{"compound": "Cl substituting for the O of an O dangling bond backed by a single Al, near the a-Al₂O₃/monolayer MoS₂ interface", "system": "at a depth of 0.3 Å in amorphous Al₂O₃ from interface 2", "method": "r2SCAN+rVV10", "remark": "one site in one model; shallow levels aren't counted; includes a wider rearrangement of the stack", "stable charge across the gap of monolayer MoS2 [e]": 0.00}
{"compound": "O dangling bond (backed by two Hf) with Cl in place of the O near the interface of amorphous HfO2 on monolayer MoS2", "system": "at a depth of 1.2 Å in amorphous HfO₂ from interface 1", "method": "r2SCAN+rVV10", "remark": "one site in one model; shallow levels aren't counted", "stable charge across the gap of monolayer MoS2 [e]": 0.00}